When BiMg3Al5Te9 (space group P1) is calculated with r²SCAN, the calculated band gap is 1.78 eV.
We ran r²SCAN on the (210) surface of Mn2CrAl (space group Fm-3m) and found that its surface energy σ is 1.79 J m⁻².
We ran r²SCAN on Co6Pt18BP3 (space group Pmmm) and found that its heat of formation is -0.24 eV/atom.
We ran r²SCAN on the (001) Pd6AsS surface (space group P2_1/c) (remark: on (001), next to Pd) and found that its ΔE‡_diss(H2*, r²SCAN) is 0.37 eV, its dissociative chemisorption energy of H2 with fragments on neighbouring sites at the r²SCAN level is -0.18 eV and its r2SCAN transition-state energy for H2 dissociation is -0.02 eV.
When Lu2Sc2O4(OH)2Se (space group R-3m) is calculated with vdW-DF-cx, the calculated smallest direct band-gap energy Eg,dir is 1.52 eV.
When W7Tc5Zn2Si22H (space group Cm) (no spin) is calculated with r²SCAN, the heat of formation is -0.32 eV/atom.
When the (130) Hf3Ir2CuInSb2 surface (space group Imm2) is calculated with PBEsol, the surface energy σ is 1.98 J m⁻².
When ringwoodite (Mg2SiO4) is calculated with r²SCAN, the electronic part of the relative permittivity at the r²SCAN level is 2.90.
When a nitrogen substitutional on oxygen in Tl2TiO3 (space group Pnma) is calculated with r²SCAN, against HSE06's band edges, the EA − EV of the dopant is 0.76 eV and the min(ET − EV, EC − ET) for the deepest defect level is 0.76 eV.
When ZnTiN2 (space group P-4m2) is calculated with r²SCAN, the volume per atom is 11.9 A^3/atom.
We ran the study of a defect in HSE06 (with r²SCAN+rVV10's lattice and size correction) on an oxygen monovacancy in NbSb2O5Cl (space group P-1) and found that its HSE06 donor ionization energy is 0.75 eV and its distance of the deepest V_O transition level from the closest band edge in HSE06 is 0.75 eV.
When LaTa3W2MoS12 (space group P3) is calculated with r²SCAN+rVV10, the density is 6.82 g/cc and the cohesive energy per atom is 5.91 eV/atom.
We ran r²SCAN, against HSE06's band edges on a magnesium substitutional on gallium in RbGaO2 (space group I-42d) and found that its acceptor ionisation energy (EA − EV) is 1.68 eV and its min(ET − EV, EC − ET) for the deepest defect level is 1.68 eV.
When ordered BeTe0.25Se0.75 (space group Pmn2_1) is calculated with a search for surface states (r²SCAN+rVV10) (remark: may differ on a face or cut of like energy), the calculated combined extension of occupied and unoccupied surface states into the gap is 0.23 eV, the calculated extent of occupied surface states into the band gap is 0.00 eV and the calculated extent of unoccupied surface states into the band gap is 0.23 eV.
We ran r²SCAN on Ba3NTe (space group Imma) (remark: the magnetic order is undecided) and found that its net spin moment is 0.19 Bohr magnetons per atom.
We ran r²SCAN on Al3O3(PO4) (space group R3m) and found that its density is 3.34 g/cc and its cohesive energy per atom is 6.14 eV/atom.
We ran PBEsol on Ti5SiSb3 (space group P63/mcm) and found that its density is 6.79 g/cc, its energy relative to competing phases is -9 meV/atom and its density of states at the Fermi level is 0.52 per eV per atom.
When BiIn2SbS6 (space group Pmn2_1) is calculated with HSE06, the calculated band gap is 2.14 eV.
When MgAl2GeN4 (space group Pc) is calculated with r²SCAN, the net spin moment is 0.00 Bohr magnetons per atom.
We ran r²SCAN on interstitial H in ZrIrAs (space group Pnma) (remark: in a cell of 24 atoms) and found that its binding energy of a single interstitial H atom is -0.71 eV and its V(host + one H atom) − V(host) is 2.9 Å³.
We ran r²SCAN on the (10-1) Na8Th3ZrTe12 surface (space group C2) and found that its surface energy σ is 0.60 J m⁻².
When Na8Bi7SbO24 (space group R3) is calculated with HSE06, the volume per atom is 14.2 A^3/atom.
We ran OFR2 on Fe5As4 (space group I4/m) and found that its net spin moment is 0.00 Bohr magnetons per atom.
We ran r²SCAN+U on Ba4Fe3Cr(SO4)8 (space group P-1) and found that its heat of formation is -2.09 eV/atom.